DFT results

An H that isn't a hydroxyl's at interstitial H (charge 0; with a neutral H atom or a hole on O) in low-density non-crystalline InGaZnO4 (mass density 5.24 g/cm³) was studied in HSE06 on r²SCAN geometries (remark: a learned potential made the glass; such forms are almost never the stable ones; some sites ionize in HSE06), where its isotropic ¹H hyperfine coupling (mean over 7 sites) equals 1027 MHz, its isotropic ¹H hyperfine coupling (lowest of 7 sites) equals 816 MHz, its isotropic ¹H hyperfine coupling (highest of 7 sites) equals 1258 MHz and its scatter (1σ) of the isotropic ¹H hyperfine coupling (over 7 sites) equals 170 MHz.